Calculated properties

crystal & space group & functional & density of electronic states at ε$_F$ [per eV per atom] \\
\hline
tetragonal TaFe$_4$Al$_3$ & P4/mmm, No. 123 & r2SCAN meta-GGA & 0.25 \\
hexagonal Cu$_6$GeNbS$_8$ & P6$_3$mc, No. 186 & r2SCAN meta-GGA & 0.43 \\
tetragonal La$_4$ZnSe$_3$ & I4/mmm, No. 139 & r²SCAN+rVV10 & 0.46 \\
Ba2RhTiO6 & Fm-3m & r2SCAN meta-GGA & 0.35 \\